Computed values

WC run on BaSrTi2O6 (#160) finished: formation energy from the elements = -3.21 eV/atom
PBEsol run on As2SeS2, ultrathin sheet (remark: doubtful: it includes the strain energy of another functional's geometry) finished: formation energy from the elements = -0.06 eV/atom
LDA run on RuCoSi2 (#4) (remark: doubtful: it includes the strain energy of another functional's geometry) finished: formation energy from the elements = -0.67 eV/atom
r2SCAN run on GaAl4P5 (#119) (remark: doubtful: it includes the strain energy of another functional's geometry) finished: formation energy from the elements = -0.70 eV/atom
PET-OMat-S (machine-learned potential) run on LiCo3Fe3Si4 (R3m) finished: formation energy from the elements = -0.38 eV/atom
PBEsol run on LaYTa2O8 (#3) finished: formation energy from the elements = -3.34 eV/atom
SevenNet-0 (machine-learned potential) run on LuTaO4 (#12) finished: formation energy from the elements = -3.30 eV/atom
LDA run on Sc3CuS3Se2 (#189) (remark: doubtful: it includes the strain energy of another functional's geometry) finished: formation energy from the elements = -1.17 eV/atom